Calculated properties

Q: What does PET-OMAD-S (machine-learned potential) give for ordered Sn0.5Ge0.25Si0.25O2 in Cmm2 (remark: without LO-TO splitting)?
A: The highest-frequency Γ mode without LO–TO splitting is 805 cm⁻¹.